Compound, Space group, System, Functional, Remark, Principal ¹⁹F hyperfine value (smallest in size) [MHz], Principal ¹⁹F hyperfine value (middle in size) [MHz], Principal ¹⁹F hyperfine value (largest in size) [MHz], Core-polarization part of the isotropic ¹⁹F hyperfine coupling [MHz]
HZO (HfZrO4), "Pc, No. 7", "complex formed by aluminum substituting for zirconium and fluorine substituting for oxygen, polar orthorhombic phase, Hf and Zr in alternate (001) planes, charge -1, spin 1/2, on the O site with 1 Hf and 2 Zr at a mean 2.11 Å, about C1 symmetry, nucleus: F with 1 Al at 1.93 Å, 1 Hf at 2.42 Å and 1 Zr at 2.47 Å, part of the defect, 2.47 Å from the atom with the most spin", DFT-HSE06, in a test radical the isotropic part was over 25% off the all-electron value, 129, 129, 195, -11.1